Simulation summary

PET-OMAD-S (machine-learned potential) predicts that Ga3As2Sb (Cm) has a formation energy of -0.23 eV/atom. r2SCAN+D3(BJ) gives Mo3NbS8 (Pmm2) (remark: doubtful) a density of states within about 0.4 eV of the Fermi level of 0.224 states/eV per atom. MACE-MPA-0 (machine-learned potential) gives YTlO3 (R32) a volume of 15.0 Å³/atom. SevenNet-0 (machine-learned potential) gives Li2Mg (Fd-3m) (+2% biaxial strain in the (001) plane, other dimensions held) an energy relative to the unstrained cell of 2.693 meV/atom and a mean in-plane stress, positive in tension of 1.045 GPa. PBE+D3(BJ) gives PbSiS4 (P-4m2) a lowest optical phonon at the zone centre (negative if imaginary) of 29.60 cm⁻¹. PBE+D3(BJ) gives Cs4MgAs2Cl12 (R-3m) (+1% biaxial strain in the (10-10) plane) (remark: doubtful) a mean electron effective mass of 0.56 m_e. DFT-PBE gives AlTi2N3 (P6_3mc) a volume of 11.7 Å³/atom. DFT-PBE predicts that GaIn4PSb4 (Cm) (-2% biaxial strain in the (010) plane) has a volume of 32.0 Å³/atom.